Formula & Space group & Method & Lowest optical phonon at the zone centre (negative if imaginary) [cm⁻¹] \\
\hline
SnInMg$_6$ & P$\bar{6}$m2 & MACE-MPA-0 (machine-learned potential) & 68.77 \\